Computed values

When ZnCu3 intermetallic [Fm-3m] is calculated with MACE-MPA-0 (machine-learned potential), the min. optical phonon freq. at Γ (imag. as negative) is 146.9 cm-1.
We ran r²SCAN+D3(BJ) on AgCaSeI [R-3m] and found that its min. optical phonon freq. at Γ (imag. as negative) is 29.82 cm-1.
When Rb2PdAsP [P21/m] (-2.4% biaxial strain in the (001) plane) is calculated with DFT-PBEsol, the min. optical phonon freq. at Γ (imag. as negative) is 59.10 cm-1.
When AlIn2P2As [P-3m1] is calculated with DFT-r2SCAN, the min. optical phonon freq. at Γ (imag. as negative) is 74.16 cm-1.
We ran DFT-PBEsol on ordered CaTe0.25Se0.75 [R-3m] and found that its min. optical phonon freq. at Γ (imag. as negative) is 67.36 cm-1, its direction-averaged optical dielectric constant is 6.181, its orientationally averaged refractive index in the long-wavelength limit is 2.486 and its signed birefringence (n_ε − n_ω) is -0.017.
We ran rVV10 on Ge3S4Te2 [P3m1] and found that its min. optical phonon freq. at Γ (imag. as negative) is 15.19 cm-1.
We ran DFT (LDA) on caesium cyanide [Pmmn] and found that its min. optical phonon freq. at Γ (imag. as negative) is -29.44 cm-1, its direction-averaged optical dielectric constant is 2.306 and its orientationally averaged refractive index in the long-wavelength limit is 1.519.
We ran PET-OMat-S (machine-learned potential) on Sr2H3Br [P-3m1] (on the lattice of Ba2H3Br) and found that its min. optical phonon freq. at Γ (imag. as negative) is 34.52 cm-1.
We ran PET-OMAD-S (machine-learned potential) on dicobalt nitride [Pnnm] (+5.4% shear strain between [001] and [100]) and found that its min. optical phonon freq. at Γ (imag. as negative) is 120.2 cm-1.
We ran DFT-HSE06 on EuPtAgGe2 [I-4m2] (remark: not the ground state) and found that its min. optical phonon freq. at Γ (imag. as negative) is 41.08 cm-1.
We ran DFT-PBEsol on Zr2V3Mn intermetallic [R-3m] and found that its min. optical phonon freq. at Γ (imag. as negative) is 160.2 cm-1.
We ran optPBE-vdW on IrPdCuGa intermetallic [F-43m] (at 2.5 GPa) and found that its min. optical phonon freq. at Γ (imag. as negative) is 140.0 cm-1.